We ran ωB97M-V//r2SCAN+rVV10 on SiMe2(NMe2)2 adsorbed on α-cristobalite SiO2(101) with 4.9 Si-CH3 per nm² (molecularly adsorbed at 0.61 per nm²) (remark: not checked against measurements) and found that its adsorption energy (negative if bound) is -0.58 eV.